Computed values

Formula	Space group	System	Functional	Remark	Result
GeSi5	Pm	-	DFT (PBEsol)	-	harmonic average of the effective mass of holes over crystal directions 0.200 mₑ
BaSi2O5	C2/m	-	DFT (PBEsol)	-	harmonic average of the effective mass of holes over crystal directions 2.198 mₑ
SrPbZrTiO6	F-43m	+3.6% biaxial strain in the (001) plane	DFT (PBE)	doubtful	harmonic average of the effective mass of holes over crystal directions 1.603 mₑ
cadmium nickel chloride CdNiCl4	C2/m	-	LDA+U	doubtful	harmonic average of the effective mass of holes over crystal directions 1.331 mₑ
HfTi2SiO8	Pmm2	-	DFT (PBEsol)	-	harmonic average of the effective mass of holes over crystal directions 1.873 mₑ
potassium copper zirconium sulfide KCuZrS3	Cmcm	-	DFT (PBE)	doubtful	harmonic average of the effective mass of holes over crystal directions 0.554 mₑ
In4GaAlP6	P3m1	-	RPBE	-	harmonic average of the effective mass of holes over crystal directions 0.262 mₑ
gallium scandium oxide Ga3ScO6	Cm	-3.6% biaxial strain in the (001) plane	DFT (PBEsol)	-	harmonic average of the effective mass of holes over crystal directions 2.829 mₑ; E(ε) − E(0) 26.83 meV atom⁻¹; mean biaxial stress (tension positive) -9.707 GPa